DFT results

Formula & System & Theory & Electronic density of states near the Fermi level (within about 0.2 eV) [states/eV per atom] \\
\hline
Ti-Pt compound TiPt₅ & (100)-cut slab, ~10 Å thick, outermost Pt replaced by Cu & vdW-DF-cx & 0.698 \\